{"formula": "LaCa", "sg": "P4/nmm, tetragonal", "xc": "MACE-MPA-0 (machine-learned potential)", "volume per atom [Å³ per atom]": 39.7}
{"formula": "Al3InBN5", "sg": "R3m, rhombohedral", "xc": "optB88-vdW", "remark": "doubtful: it includes the strain energy of another functional's geometry", "ΔHf [eV/atom]": -0.97}
{"formula": "Zn2Cd4Se5Te", "sg": "Cm, monoclinic", "xc": "BLYP+D3(BJ)", "volume per atom [Å³ per atom]": 27.8}
{"formula": "Rb2MnI5Br", "sg": "I4mm", "xc": "LDA", "volume per atom [Å³ per atom]": 34.7}
{"formula": "Zn4Mn2MgO7", "sg": "R3m, rhombohedral", "xc": "SOGGA", "remark": "not the ground state; doubtful: it includes the strain energy of another functional's geometry", "ΔHf [eV/atom]": -1.50}
{"formula": "alpha-Sn", "sg": "Fd-3m", "case": "+1.6% uniaxial strain along [001], other dimensions held", "xc": "TM", "DOS within ~0.2 eV of EF [states/eV per atom]": 0.044, "strain energy [meV atom⁻¹]": 0.901, "uniaxial tensile stress (negative in compression) [GPa]": 1.009}
{"formula": "Cu3V", "sg": "I4/mmm, tetragonal", "xc": "HSE06", "DOS within ~0.4 eV of EF [states/eV per atom]": 0.436, "maximum zone-centre vibrational frequency of the computational cell [1/cm]": 270.6}
{"formula": "γ-Si3N4", "sg": "Fd-3m", "case": "+2.4% uniaxial strain along [001]", "xc": "LDA", "calculated Eg^dir [eV]": 3.142, "measured": "unstrained Si3N4 (γ, spinel, Fd-3m): band gap 5.05 eV"}
{"formula": "CuPt2W", "sg": "P4/mmm, tetragonal", "xc": "LDA", "ΔHf [eV/atom]": -0.28}
{"formula": "LiTlHfF6", "sg": "P312", "xc": "LDA", "reciprocal of the direction-averaged inverse hole effective mass [mₑ]": 1.240}
{"formula": "RhZrTa4", "sg": "P4/mmm, tetragonal", "xc": "PBEsol", "remark": "doubtful", "ρ × λ parallel to the c axis [10⁻¹⁶ Ω m²]": 11.72}
{"formula": "zinc-blende ZnSe", "case": "+1% strain applied along the [110] axis", "xc": "SCAN", "calculated E_gap [eV]": 1.81, "measured": "unstrained ZnSe (F-43m): band gap 2.7 eV (bulk)"}
{"formula": "AlCdSbSe", "sg": "R3m, rhombohedral", "case": "-2% equibiaxial strain in (0001)", "xc": "HSE06", "calculated E_gap [eV]": 1.17}
{"formula": "Sn4SSeTe2", "sg": "Pm", "xc": "r2SCAN+rVV10", "min. optical phonon freq. at Γ (imag. as negative) [1/cm]": 29.34}
{"formula": "ZrPtSSe3", "sg": "Pm", "xc": "r2SCAN+D3(BJ)", "reciprocal of the direction-averaged inverse hole effective mass [mₑ]": 0.520}
{"formula": "Pt2LaGe2", "sg": "I4/mmm, tetragonal", "xc": "r2SCAN", "volumetric mass density [g/cm3]": 11.38, "average nearest-neighbour interatomic distance [Å]": 2.694, "lattice parameter a [Å]": 4.428, "c [Å]": 10.03, "⟨d⟩ from the Pt site to its 4 NNs [Å]": 2.531, "measured": "a = 4.412, c = 9.923 Å (CeAl2Ga2 type)"}